DFT results

[LDA] (11-20)-oriented Ca4Ag2InGa surface [R-3m], d_slab = 10.4 Å: work function Φ = 2.57 eV
[GGA-PBEsol] CsCo2P2 [I4/mmm]: bulk elastic modulus = 62 GPa
[r²SCAN] AuGeAs2 [I-42d], Ag substituting for Au, 1 in 8: a = 5.853 Å, cell parameter along the c axis = 11.09 Å, mean dopant-site bond length (CN = 4) = 2.542 Å, relative change in volume per atom = 0.116 %
[HSE] (0 1 0)-oriented Cd2ZnS2Te surface [Cm], d_slab = 4.1 Å: EA = 3.20 eV
[GGA-PBEsol] YAuSi [Pnma], (001) surface, 7.7 Å film: work function Φ = 3.06 eV
[r²SCAN] In3Al2GaSb6 [P31m]: electron band mass = 0.06 m0
[r²SCAN] Ba2V3O9 [P21], W substituting for V (site 2 of 3), 1 in 6: total magnetization of the cell = 3 Bohr magnetons, maximum local spin moment = 1.226 Bohr magnetons
[GGA-PBEsol] Au4SnGeSb2 [Imma]: volume per atom = 21.6 Å³ per atom
[r²SCAN] InGa2As3 [P1], neutral As vacancy (site 3 of 4), 36 atoms per supercell: average outward movement of the atoms coordinating the defect site = -0.202 Å, largest displacement of a host atom = 0.913 Å
[HSE] (1 1 0)-oriented ordered LiBr0.5I0.5 surface [I-42d], d_slab = 4.3 Å: theoretical band-gap energy = 5.83 eV
[GGA-PBEsol] ScFeSi [P-62m]: magnetic moment = 0.07 μB/atom
[rVV10] GaAl3N3Sb [P3m1], free-standing 2D crystal, 2-layer-thick film (remark: doubtful: the differences between the cells may be largely numerical noise or rounding): work function Φ = 4.66 eV
[HSE] Al2BAs3 [Imm2]: theoretical minimum vertical band gap = 1.735 eV
[GGA-PBEsol] Sc8As3Te4S [R-3m], neutral Sc vacancy (next to 3 As and 3 Te), 32 atoms per supercell, pure elements as reference: defect formation enthalpy ΔHf = 2.39 eV
[HSE] (1 0 1)-oriented K3OBr surface [P4/mbm], d_slab = 10.6 Å: mean nearest-neighbour distance = 2.644 Å, slab thickness between the outermost nuclei = 11.69 Å, smallest interatomic separation = 2.283 Å
[HSE12s] BeZnSnGeP4 [I-4]: hole effective mass (harmonic mean over directions) = 0.242 m0, energy of mixing ΔE_mix (reference states: Be2SnGeP4 and Zn2SnGeP4, both in space group I-4) = 22.33 meV atom⁻¹
[HSE] CaCrO3, (001)-oriented film, approximately 8 Å thick, with S on the outermost O sites: maximum local spin moment = 2.485 Bohr magnetons
[HSE] (1 0 1)-oriented RhCu4Al5 surface [P4/m], d_slab = 10.9 Å: theoretical band-gap energy = 0.00 eV
[HISS] ZrTiCu, (110)-oriented film, approximately 9 Å thick, with Li on the outermost Cu sites (remark: doubtful): work function Φ = 3.13 eV
[r²SCAN] NaAg3ZrSe3S [R3m]: hole effective mass (harmonic mean over directions) = 0.681 m0, VRH shear modulus G = 10.94 GPa, isotropic Young's modulus in the Voigt–Reuss–Hill (VRH) scheme = 29.47 GPa, energy of mixing ΔE_mix (reference states: NaAg3ZrSe4 and NaAg3ZrS4, both in space group P-43m) = -1.695 meV atom⁻¹, Poisson's ratio from the Hill-averaged bulk and shear moduli = 0.347, vL (polycrystal) = 3.123 km s⁻¹
[HSE] La4Te2SeS [P2/m], neutral interstitial O, 32 atoms per supercell: D(E) averaged from about 0.4 eV below to about 0.4 eV above EF = 0.384 states/eV per atom
[HSE] infinite-layer SrCuO2 [P4/mmm], Mo on the Sr site, 1-in-8 replacement (remark: doubtful: it includes the strain energy of another functional's geometry): ΔE_sub = 2.30 eV
[r²SCAN] CaMnIn4Se8 [R3m], Ga on the In site (6-fold site), 1-in-8 replacement: D(E) averaged from about 0.4 eV below to about 0.4 eV above EF = 0.090 states/eV per atom, near-EF spin polarization = 86.47 %, total magnetization of the cell = 9.923 Bohr magnetons, maximum local spin moment = 4.494 Bohr magnetons
[GGA-PBEsol] Sc4Sb3Se [Pmm2], S substituting for Se, 1 in 4: ΔE_sub = -0.16 eV